{"formula": "O3* dissociating to O2* + O* on Ir(111) at 2.5 Me-amd/nm²", "case": "1.61 nm² cell, Me-amd: N,N'-dimethylacetamidinate", "xc": "RPBE//rev-vdW-DF2", "remark": "an adsorbed state may be short-lived; no saddle was found on the path", "energy at the proposed path's maximum minus that of the non-interacting adsorbed products [eV]": 2.09}
{"formula": "reaction Ru(CO)2* → Ru(CO)* + CO* on Ru/Si-terminated CsCl-type RuSi(110) precovered with 8.2 SiCl per nm²", "case": "slab area 0.97 × 10⁻¹⁴ cm² per cell", "xc": "RPBE//rev-vdW-DF2", "remark": "the layer rearranges into a higher form than its reference, and a lower one may exist; the layer rearranges into a lower form than its reference; the layer has a lower arrangement that the search missed; the barrier may be too high, as the path starts above the reactants' lowest state; the surface itself rearranges; the search may have missed a lower arrangement of the layer; the layer is metastable; no saddle was found on the path", "energy at the proposed path's maximum minus that of the non-interacting adsorbed products [eV]": 3.37}